Within r²SCAN+rVV10 with HSE06 band edges, a NaCl-type LiI(110)/orthorhombic CsS(101) junction, coincidence cell 2 is found to have a valence-band edge of LiI above that of CsS of -0.444 eV and a conduction-band edge of LiI above that of CsS of 1.82 eV.

Within r²SCAN+rVV10, Fm-3m Ag(110) on Fm-3m Li2Se(110), fit 4 is found to have a closest atomic contact across the interface of 2.70 angstrom and an interface dipole (ID) of 0.634 eV.

Within r²SCAN+rVV10 with HSE06 band edges, a cubic VFeSb(110)/cubic Y$_3$Al$_5$O$_{12}$(110) junction is found to have a valence-band edge of VFeSb above that of Y$_3$Al$_5$O$_{12}$ of 3.43 eV and a conduction-band edge of VFeSb above that of Y$_3$Al$_5$O$_{12}$ of -1.37 eV.

Within r²SCAN+rVV10, H-phase Ti$_2$AlN(0001)/cubic Laves phase MgCu$_2$(111) is found to have a work of separation W$_{sep}$ of 4.48 J m-2, a closest atomic contact across the interface of 2.59 angstrom and an interfacial contact potential of 0.466 eV.

cubic CaSe(100)/trigonal CdAs$_2$O$_6$(10$\bar{1}$0), coincidence cell 2 was studied in r²SCAN+rVV10, where its work of separation W$_{sep}$ equals 0.880 J m-2, its closest atomic contact across the interface equals 2.20 angstrom and its interface dipole (ID) equals -2.03 eV.

Within r²SCAN+rVV10, cubic Fe$_3$O$_4$(100)/tetragonal ThOS(001) (remark: this method failed a lab check: work of separation) is found to have a work of separation W$_{sep}$ of 0.986 J m-2.

Within r²SCAN+rVV10 with HSE06 band edges, a rhombohedral LiRhO$_2$(10$\bar{1}$4)/cubic InP(110) junction, coincidence cell 2 is found to have a valence-band edge of LiRhO$_2$ above that of InP of -0.147 eV and a conduction-band edge of LiRhO$_2$ above that of InP of 1.85 eV.

Within r2SCAN meta-GGA, a VSi$_2$/CdZnTe$_2$(110) stack is found to have a specific interface energy γ$_i$ of 1.57 J m-2.

Within r²SCAN+rVV10, tetragonal Cu$_2$CdSnS$_4$(001)/hexagonal InN(10$\bar{1}$0) is found to have a work of separation W$_{sep}$ of 1.07 J m-2, a closest atomic contact across the interface of 1.91 angstrom and an interface dipole (ID) of 0.0288 eV.

Within r2SCAN meta-GGA, β-strontium orthosilicate is found to have a mean atomic volume of 14 Å^3/atom.

a hexagonal MnTe(10$\bar{1}$2)/rhombohedral Al$_2$O$_3$(0001) junction, coincidence cell 2 was studied in r²SCAN+rVV10 with HSE06 band edges, where its valence-band edge of MnTe above that of Al$_2$O$_3$ equals 3.42 eV and its conduction-band edge of MnTe above that of Al$_2$O$_3$ equals -3.71 eV.

Within r²SCAN+rVV10, orthorhombic SrCaSn(001)/rhombohedral CaCO$_3$(10$\bar{1}$4) is found to have a work of separation W$_{sep}$ of 0.759 J m-2, a closest atomic contact across the interface of 2.48 angstrom and an interface dipole (ID) of 1.12 eV.

cubic SrO(100)/monoclinic Sc$_2$Si$_2$O$_7$(110) was studied in r²SCAN+rVV10, where its work of separation W$_{sep}$ equals 0.994 J m-2, its closest atomic contact across the interface equals 2.04 angstrom and its interface dipole (ID) equals -3.13 eV.

Within r²SCAN+rVV10 with HSE06 band edges, the Sb$_2$Te$_3$/MoTeS vdW heterojunction is found to have a conduction-band edge of Sb$_2$Te$_3$ above that of MoTeS of 0.194 eV.

Within HSE06 hybrid DFT, orthorhombic ordered Mg$_{0.5}$Hg$_{0.5}$Se [Pmn2$_1$] is found to have a calculated min. direct gap of 1.32 eV and a calculated energy gap including spin-orbit interaction of 1.26 eV.

Within r²SCAN+rVV10 with HSE06 band edges, a hexagonal SrIn$_2$P$_2$(10$\bar{1}$2)/tetragonal BaTiO$_3$(100) junction, coincidence cell 2 is found to have a valence-band edge of SrIn$_2$P$_2$ above that of BaTiO$_3$ of 3.25 eV and a conduction-band edge of SrIn$_2$P$_2$ above that of BaTiO$_3$ of 0.970 eV.